Simulation summary

Calculations on a v_Al× center in YCuAl2 [C2/m, #12] (36-atom supercell, elemental reference states) with r2SCAN+rVV10 yield a defect formation energy of 2.20 eV.
With SCAN+rVV10, we obtain for a Ti_Si× center in titanium orthosilicate [P-42_1m, #113] (48-atom supercell, elemental reference states) (remark: doubtful: it includes the strain energy of another functional's geometry) a defect formation energy of -1.38 eV.
Calculations on a v_Pt× center in WPt12 [Im-3, #204] (26-atom cell, W-rich growth conditions) with WC (remark: doubtful: it includes the strain energy of another functional's geometry) yield a defect formation energy of 1.57 eV.
Calculations on a neutral Mo vacancy in MoCuAl2 [P4/mmm] (32-atom cell, from the pure elements) with AM05 (remark: doubtful: it includes the strain energy of another functional's geometry) yield a defect formation energy of 0.45 eV.
Calculations on a neutral In vacancy (site 2 of 4) in In7AsSb6 [I-4m2] (28-atom cell, from the pure elements) with DFT-r2SCAN yield a defect formation energy of 2.97 eV.
With DFT-HSE06, we obtain for a v_In× center in ordered Ag3In0.5Al0.5 [R-3, #148] (32-atom supercell, elemental reference states) (remark: doubtful: it includes the strain energy of another functional's geometry) a defect formation energy of 1.26 eV.
Calculations on a v_O× center (site 4 of 8) in Ag2Te3Mo3O16 [C2, #5] (24-atom supercell, elemental reference states) with DFT-r2SCAN yield a defect formation energy of 2.70 eV.
With PET-OMat-S (machine-learned potential), we obtain for a Ge_As× center in Cs2GeAs2 [Ibam, #72] (30-atom supercell, elemental reference states) a defect formation energy of 1.10 eV.
With DFT-r2SCAN, we obtain for a v_As× center in ScAsSe [I4/mmm, #139] (30-atom supercell, elemental reference states) (remark: doubtful) a defect formation energy of 0.55 eV.
With DFT-PBEsol, we obtain for a Mg_In× center in Mg9In2Al [P4/mmm, #123] (48-atom supercell, elemental reference states) a defect formation energy of 0.48 eV.
With mBEEF, we obtain for a neutral N vacancy (next to 3 Nb and 3 V) in Nb3V2N5 [P-6m2] (40-atom cell, from the pure elements) (remark: doubtful: it includes the strain energy of another functional's geometry) a defect formation energy of 4.11 eV.
Calculations on a neutral Nb vacancy in Nb2WS5Se [Cm] (36-atom cell, from the pure elements) with HSE06+D3(BJ) (remark: doubtful: it includes the strain energy of another functional's geometry) yield a defect formation energy of 7.20 eV.